formula & space group & method & maximum ρλ over the transport axes [×10⁻¹⁶ Ω m²] & transport spin polarization P$_{t}$ [%] \\
\hline
SmCd2 & P6/mmm & r²SCAN & 17.2 & 9 \\